- Ir thermal ALD on the Ir(100) surface with Ir(acac)3 as the precursor and O2 as the co-reactant, doses: 10 Pa for 2 s then 100 Pa for 10 s, with 5 s purges, acac: acetylacetonate: a mean-field microkinetic model on rev-vdW-DF2 (worse than guessing on published processes) (remark: this model missed its lab check; the model has no sink for the precursor's carbon, so any that stays limits growth; saturation is unsure, as dense layers rebuild the surface; etching; that may be false, as this functional puts deposition too far uphill; the outcome rests on a by-product's vapour pressure, which is very unsure; etching may be this functional's error) net Ir growth per cycle (400 °C) -5.9 atoms/nm²